DFT results

r²SCAN+rVV10 run on tetragonal lead titanate (100)/cuprous oxide (110) interface finished: work of separation = 1.46 J/m²